First-principles data

β-Si$_3$N$_4$, -0.8% strain applied along the [0001] axis by GFN1-xTB (tight binding) => theoretical band gap 4.78 eV; vs experimental value: unstrained Si3N4 (amorphous): band gap = 5.0 eV (298 K)
cubic AlCu$_2$Ag (space group F$\bar{4}$3m), pressurized to 1.5 GPa by PET-OMAD-S (machine-learned potential) => volume 13.3 Å³/atom